Computed values

1. platinum diselenide, Cl substitutional on Se in a sheet, x_Cl = 4.17%: optPBE-vdW WF 4.75 eV
2. (10-10)-oriented AgCo surface (space group P-3m1, trigonal), 7.0-Å-thick slab: DFT (PBEsol) WF 4.75 eV
3. (10-10)-oriented In6Y2La surface (space group P6/mmm, hexagonal), 14.7-Å-thick slab: DFT-LDA WF 4.31 eV
4. (110)-oriented Al4Ni3Ru surface (space group P4/mmm, tetragonal), 8.3-Å-thick slab: HSE06 hybrid DFT WF 4.86 eV
5. CaPt2 (space group P63/mmc), (10-10) surface, 13.9 Å film: DFT (PBEsol) WF 3.37 eV
6. (100)-oriented Zn2CaSi2 surface (space group I4/mmm, tetragonal), 6.3-Å-thick slab: HSE06 hybrid DFT WF 4.13 eV
7. (001)-oriented cubic chromium nitride surface, 18.2-Å-thick slab: PBEsol+SOC (remark: not the ground state) WF 3.66 eV
8. (10-10)-oriented NiMg2Si surface (space group P63/mmc, hexagonal), 10.6-Å-thick slab: DFT-LDA WF 3.69 eV